Calculated properties

crystal	symmetry	system	functional	remark	result	measured
orthorhombic Zr₃AuC	No. 63	-	MACE-MPA-0 (machine-learned potential)	-	ΔEf -0.7 eV per atom	-
tetragonal Nb₅Cr₄Fe (110)	No. 123	6.5 Å thick film	DFT-HSE06	-	WF 4.5 eV	-
tetragonal Ta₂Pt₉Al	No. 123	Ti dopant on a Ta site, substitution level 1/4	WC	-	electronic DOS in a window of about ±0.4 eV centered on the Fermi energy 0.593 states/eV per atom	-
FrCuO	Cmcm	-	HISS+SOC	-	conduction-band effective mass 0.76 m_e	-
tetragonal YPd₂Zn₄ (100)	No. 136	7.3 Å thick film	optB88-vdW	doubtful: it includes the strain energy of another functional's geometry	surface energy γ 1.5 J m-2	-
beta-vanadium pentoxide	-	Ni dopant on a vanadium site (4-fold site), substitution level 1/8	rVV10	-	total magnetization of the cell 1 μ_B; maximum atom-resolved spin moment 0.477 μ_B	-
Nb2GaC	R-3m	(11-20) surface, 7.8 Å film	PET-OMat-S (machine-learned potential)	-	surface energy γ 2.3 J m-2	-
hexagonal Ti₆BP₂ (10-10)	No. 189	22.6 Å thick film	DFT-PBEsol	-	WF 3.9 eV	-
cubic NaAg₃S₂	No. 227	neutral Ag monovacancy, calculated in a cell of 24 atoms	LMBJ	-	computed largest gap near EF 2.055 eV; computed occupied-unoccupied gap 0.000 eV	-
Co5Ge	Cmmm	-	DFT-PBEsol	-	electronic DOS in a window of about ±0.4 eV centered on the Fermi energy 1.260 states/eV per atom; spin polarisation near the Fermi level -42.39 %; maximum atom-resolved spin moment 1.416 μ_B	-
monoclinic SnPt₃S₂Se₆	No. 6	-	DFT (LDA)	-	computed smallest direct gap 0.725 eV	-
tetragonal CaY₈	No. 139	neutral Y monovacancy (next to 2 Ca and 10 Y), calculated in a cell of 27 atoms	DFT-r2SCAN	-	electronic DOS in a window of about ±0.4 eV centered on the Fermi energy 1.633 states/eV per atom	-
orthorhombic BaAg₂VS₄ (010)	No. 23	3.5 Å thick film	DFT-HSE06	-	ionization potential (IP) 6.0 eV	-
BaPbCu2Te4	Imma	-	r²SCAN+SOC	doubtful: it includes the strain energy of another functional's geometry	ΔEf -0.6 eV per atom	-
hexagonal CaYPt₄Sn₂ (11-20)	No. 187	9.0 Å thick film	HISS	doubtful: it includes the strain energy of another functional's geometry	surface energy γ 1.3 J m-2	-
9R copper	-	-	DFT-r2SCAN	-	lattice constant a 2.521 Å; c 18.70 Å; calculated density 9.226 g/cc; average nearest-neighbor distance ⟨dNN⟩ 2.521 Å; closest atom–atom distance 2.521 Å	Cu (Fm-3m): density = 8940 kg/m³ (annealed)
hexagonal Y₃CuSiS₇	No. 173	Br dopant on a S site (site 2 of 3), substitution level 1/14	DFT-HSE06	-	substitution energy 2.0 eV	-
tetragonal Cd₂STe	No. 122	-	mBJ	-	conduction-band effective mass 0.18 m_e	-
orthorhombic La₂Pt₃As	No. 69	Zn dopant on an As site, substitution level 1/6	SevenNet-0 (machine-learned potential)	-	substitution energy 0.6 eV	-
trigonal EuMg₂Sb₂	No. 164	neutral Mg antisite on the Eu site, 30-atom host supercell, chemical potentials taken from the elemental phases	DFT-HSE06	doubtful: it includes the strain energy of another functional's geometry	formation energy E_f 2.2 eV	-
orthorhombic Mg₂PdO₄	No. 74	Li dopant on a Mg site (6-fold site), substitution level 1/16	r²SCAN+D3(BJ)	-	substitution energy 3.8 eV	-
tetragonal Nb₅Ir₄Pd (101)	No. 123	11.2 Å thick film	DFT-r2SCAN	-	WF 4.1 eV	-
ZrV₂Te₆	-	P dopant on a Te site (next to 2 V and 1 Zr) in a sheet, substitution level 1/18	r²SCAN+D3(BJ)-ATM	-	WF 5.3 eV	-
tetragonal Ta₂W₂Ru	No. 139	-	vdW-DF3-opt2	-	electronic DOS in a window of about ±0.4 eV centered on the Fermi energy 0.740 states/eV per atom	-